Calculated properties

θ-Al2O3 [C2/m], Ga on Al's site next to interstitial H, charge -1, C1 symmetry, local vibrational mode: the highest of 3, an asymmetric Al-H-Al stretch
functional: DFT-r2SCAN
harmonic wavenumber: 2072 cm-1
harmonic wavenumber (D in place of the defect's H): 1483 cm-1

α-cristobalite SiO2(101) with 4.9 single silanols per nm², surface O atom (bonded to H and Si, and to Al of the adsorbate; 0.1 Å below the adsorbate-free surface's top heavy atom) beside the adsorbed product of the step O-H* + O-AlCl2* → (O)2AlCl* + HCl (earlier: AlCl3 monomer binds at O-H and loses Cl as HCl), coverage 0.61 per nm²
functional: PBEsol ΔSCF on r2SCAN+rVV10 geometries
remark: its lab check passed, but had no case like this; the product may have lower forms
core-level O 1s binding energy (from the vacuum level of the adsorbate-free surface, calibrated to one measured line): 540.41 eV
core-level O 1s binding-energy shift (relative to the substrate's own line): 2.47 eV

m-hafnium oxide, nearest-neighbor Mg(Hf)–Y(Hf) pair, defect charge of -1
functional: DFT-r2SCAN
Bader charge of O (one atom 3.0 Å from the defect's centre): -1.37 e
Bader charge of O (mean over 2 atoms 3.1 Å from the defect's centre): -1.34 e
Bader charge of O (one atom 3.2 Å from the defect's centre): -1.32 e
Bader charge of O (one atom 3.8 Å from the defect's centre): -1.38 e
Bader charge of O (one atom 3.9 Å from the defect's centre): -1.36 e
Bader charge of Hf (one atom 4.4 Å from the defect's centre): 2.64 e

amorphous mixed oxide of indium, gallium and zinc in the atomic proportions 5:1:3, O atom (neighbours Ga at 1.81 Å (which has 4 O), In at 2.10 Å (5 O), In at 2.16 Å (6 O)), defect-free quenched configuration #5, spectral broadening 1 eV, measured ZnO peak used as the energy calibration standard
functional: LAK with a full core hole on r2SCAN geometries
remark: such values missed their lab check; a learned potential made the glass
onset of the O K-edge absorption (where the cross-section reaches 0.25 Mb): 531.88 eV
centroid of the O K-edge absorption (over 528 to 548 eV): 538.67 eV
peak energy of the O K-edge absorption (1st of 3 peaks): 533.6 eV
peak energy of the O K-edge absorption (2nd of 3 peaks): 537.8 eV
peak energy of the O K-edge absorption (3rd of 3 peaks): 545.6 eV